First-principles data

Calculations on a substitutional Pt impurity at the Si site in β-Si3N4 (P63/m) (spin magnetic moments of 0 and 1 μB in charge states 0 and -1, respectively) with HSE06 (remark: such values missed their lab check) yield an emission FWHM at 0 K for electron capture in charge state 0 of 0.43 eV and a FWHM at 0 K of the luminescence from hole capture by a centre of charge -1 of 0.44 eV.
With DD-r2SCAN, we obtain for Ir at an interstitial site in 4H-SiC (total magnetization (μB): 1 for q = +2, 0 for q = +1, metastable minimum for q = +1) (remark: one charge is never the lowest (negative U); a lower electronic state was found; such values missed their lab check) an emission FWHM at 0 K for electron capture in charge state +2 of 0.31 eV and a FWHM at 0 K of the luminescence from hole capture by a centre of charge +1 of 0.35 eV.
With HSE06, we obtain for a substitutional N impurity at the O site in monoclinic HfO2 (4-fold Hf-coordinated O site, mean distance 2.20 Å, total magnetic moment 1 μB for q = 0 and 0 μB for q = -1, metastable configuration for q = 0) (remark: one charge is never the lowest (negative U); such values missed their lab check) an emission FWHM at 0 K for electron capture in charge state 0 of 0.54 eV.
Calculations on Ni on Si's site in diamond cubic Si (Fd-3m) (net spin 1 μB at charge +1 and 0 μB at charge 0) with HSE06 (remark: the spin is unsure; such values missed their lab check) yield an emission FWHM at 0 K for electron capture in charge state +1 of 0.13 eV.